Computed values

Compound & Space group & Case & Method & Remark & Result \\
\hline
[Au(H$_2$O)$_4$]³⁺ + C$_2$H$_2$N$_3$⁻ ⇌ [Au(C$_2$H$_3$N$_3$)(OH)(H$_2$O)$_2$]²⁺ + H$_2$O in water & - & ligand, in any protonation state: 1,2,4-triazole & ωB97M-V/SMD//B3LYP-D4 with no outer waters & this method missed its lab check; the method's mean absolute error on like measurements is 8.1 log units & log10 of the stability constant at 25 °C 46.4; standard reaction Gibbs energy at 25 °C -264.9 kJ mol⁻¹ \\
low quartz (SiO$_2$) & - & pair made of a H interstitial defect and Si-site Ga, q = 0 & r²SCAN & - & Bader atomic charge at a single O site (distance to defect centre: 1.0 Å) -1.45 e; Bader atomic charge at a single O site (distance to defect centre: 1.9 Å) -1.48 e; Bader atomic charge at a single O site (distance to defect centre: 2.5 Å) -1.48 e; Bader atomic charge at a single Si site (distance to defect centre: 2.6 Å) 3.25 e; Bader atomic charge at a single O site (distance to defect centre: 2.6 Å) -1.48 e; Bader atomic charge at a single O site (distance to defect centre: 3.1 Å) -1.63 e \\
bilayer HfS$_2$ in the antiparallel AbC CbA configuration & - & biaxial strain of -2%, stacking sequence read from the bottom up, capital letters denote anions & r2SCAN+rVV10 & not checked against measurements & total energy relative to the AbC AcB stacking 60.63 meV per unit cell; interlayer distance between facing atomic planes 3.576 Å \\
one molybdenum atom replacing a host atom 1.9 Å beneath the (0001) face of ferromagnetic cobalt & - & - & rev-vdW-DF2 & this method missed its lab check on pure metals & incorporation energy of Mo in place of Co with respect to crystalline Mo and ferromagnetic crystalline Co 0.59 eV; energy change on moving the impurity to this site from an equivalent site 4.0 Å below the surface -0.01 eV \\
otherwise adsorbate-free Si(001) 2×1 surface with one Ga atom in the subsurface directly under the adsorption site & - & reaction Cl* + H* → HCl(g) (recombinative desorption) at the two atoms of one dimer (Si-Cl and Si-H), cell cross-section 2.36 nm² parallel to the surface & RPBE//r2SCAN+rVV10 & r2SCAN+rVV10 missed its lab check on barriers; a lower path may exist; no saddle was found & activation barrier 2.27 eV \\
Si(110), with one H on each top Si atom, after replacing 9.6 H per nm² by Br & - & reaction H(surface) + 1/2 Br2(g) → Br(surface) + 1/2 H2(g), 1.25 nm² cell & rev-vdW-DF2//r2SCAN+rVV10 & r2SCAN+rVV10 missed its lab check on metals; a rebuilt layer, which a real surface needn't reach & mean ΔE$_{rxn}$ from zero up to this coverage -1.07 eV \\
a-GaZnO (Ga:Zn = 1:1) & - & O vacancy holding one H (charge 0; as H on metal; the missing O was bonded to 2 Ga and 1 Zn; nearest metals Zn at 1.8 Å, Ga at 1.9 Å, Zn at 2.5 Å, Ga at 2.8 Å and Ga at 3.3 Å) & HSE & not checked against measurements; a learned potential made the glass & excess energy over the mean of the next higher and next lower charge states (positive means never the ground state) 0.56 eV \\
gas-phase dissociation GeCpCl3 → GeCpCl2 + Cl & - & - & r2SCAN-D4//ωB97X-D3(BJ) & not checked against measurements & bond dissociation energy at 0 K 3.82 eV \\
bare (111) face of copper & - & inhibitor layer of hexanethiol (bound by HexSH → C6H13S* + ½ H2), cell footprint 1.48 nm² & r2SCAN+rVV10 & this method missed its lab check on layers' densities and losses & coverage-dependent reaction energy per added molecule (4 to 4.7 molecules per nm²) -1.47 eV; coverage-dependent reaction energy per added molecule (4.7 to 5.4 molecules per nm²) -1.43 eV; coverage-dependent reaction energy per added molecule (5.4 to 6.1 molecules per nm²) -2.08 eV; coverage-dependent reaction energy per added molecule (6.1 to 6.7 molecules per nm²) 1.97 eV \\
amorphous In-Ga-Zn-O (In:Ga:Zn = 1:1:4) & - & Ga atom (bonded to 4 O; 3.44 Å from the defect) at interstitial H (charge -1; as a hydroxyl; nearest metals Zn at 2.4 Å, Zn at 2.4 Å, Ga at 3.1 Å, In at 3.4 Å and Ga at 3.4 Å) & r²SCAN & not checked against measurements; a learned potential made the glass; metals trap two of the electrons, and in HSE06 such forms are almost never as stable as charge +1; without the cell's charged background, about 0.2 eV higher per unit of positive charge; with the core hole its sign may differ & initial-state Ga 1s core-level shift (CLS) from the mean Ga binding energy in the defect-free film 0.13 eV; defect-induced initial-state shift in the Ga 1s binding energy of the same atom 0.05 eV \\
vapor-phase AlCl(OH$_2$) splitting into neutral AlCl and H$_2$O fragments & - & - & PBE0-D3(BJ)//ωB97X-D3(BJ) & not checked against measurements & bond dissociation energy at 0 K 0.33 eV \\
gaseous C5Me5⁺ & - & triplet, cation of: pentamethylcyclopentadienyl radical & ωB97X-D3(BJ) & - & length of the shortest C-H bond 1.097 Å; max. C-H bond distance 1.105 Å; shortest distance between two bonded carbon atoms 1.432 Å; largest bonded C–C distance 1.486 Å \\
RuAl & Pm-3m & N migration by the interstitial mechanism, at the highest saddle for diffusion in three dimensions, N next to 2 Ru and 2 Al & r²SCAN & - & shortest N-Ru interatomic distance 1.83 Å; shortest N-Al interatomic distance 1.98 Å; d(N–nearest ideal Ru site) 1.57 Å; nitrogen hopping distance 1.49 Å \\
12.5 cat.% Si-doped HfO$_2$ in the antipolar o-phase (Pbca) with the dopant atoms progressively filling adjoining cation layers perpendicular to the b direction of the ferroelectric cell & - & no external stress, supercell composition Hf$_{28}$Si$_4$O$_{64}$ & r²SCAN & not checked against measurements & pseudocubic short-axis length 4.951 Å; second-longest pseudocubic lattice parameter 5.073 Å; largest pseudocubic lattice parameter 5.181 Å \\
isolated slab with 2 metal-atom layers built from bulk P21/c ZrO$_2$ in the (001) orientation & - & 2 H$_2$O adsorbed on each surface per 27 Å² cell & one-shot HSE06 on r2SCAN+rVV10 orbitals and geometries & the same calculation in r2SCAN+rVV10 missed its lab check & surface energy γ (mean of both faces, relative to the crystal and free H2O at 0 K) 0.03 J/m2; integral adsorption energy per H$_2$O, starting from the uncovered film (negative for exothermic uptake) -1.398 eV \\
Cu$_2$O(100) model of the Cu native oxide, with 5.6 bridging OH sites per nm² & - & reaction Ru(chd)(CO)3 → C9H7O3Ru* + H* (by C-H scission; Ru(chd)(CO)3 = tricarbonyl(1,3-cyclohexadiene)ruthenium), cell footprint 1.43 nm² & optB88-vdW//r2SCAN+rVV10 & not checked against measurements & adsorbed-product state energy with respect to the isolated reactants (with annealing of the surface) -0.23 eV \\